First-principles data

1. interstitial H at the (011) twin boundary in monoclinic HfO2, charge -1, one solute atom per 1.13 nm²: GGA-PBEsol (remark: not checked against measurements; no finite-size charge correction; the two grains differ in potential) segregation energy from an interstitial site in bulk HfO2 (negative if bound) (most stable site) -0.82 eV